optB88-vdW run on SrCo2Ga3 [Cmcm], neutral Co interstitial, 24-atom cell, from the pure elements (remark: doubtful: it includes the strain energy of another functional's geometry) finished: E_f = 2.40 eV